Calculated properties

Task: estimate the HSE03 result for LaBiO2Te [I4mm].
Answer: calculated E_gap 1.3 eV